Computed values

PET-OMat-S (machine-learned potential) run on LaYAl2 [P4/mmm] finished: shear modulus (Hill average) = 31.06 GPa, Young's modulus (Hill average) = 78.74 GPa, elastic constant C11 = 70.72 GPa, elastic constant C12 = 48.22 GPa, elastic constant C13 = 48.01 GPa, elastic constant C33 = 79.11 GPa
LAK run on CdZnMg3 [Imm2, no. 44], at p = 2 GPa finished: density of states within about 0.2 eV of the Fermi level = 0.262 states/eV per atom